Computed values

ωB97X-D3(BJ) predicts that the reactant complex of the gas-phase protolysis GaF3 + HN(CH3)2 → Ga(N(CH3)2)F2 + HF (singlet) has a d(Ga–F) for the bond broken by the reaction of 1.77 Å, a Mayer bond order of the Ga–F bond broken in the reaction of 0.96, a d(H–N) for the bond broken by the reaction of 1.02 Å, a Mayer bond order of the H–N bond broken in the reaction of 0.95, a r_Ga–N (bond formed during the reaction) of 2.03 Å and a Ga-N MBO (bond formed on reaction) of 0.57.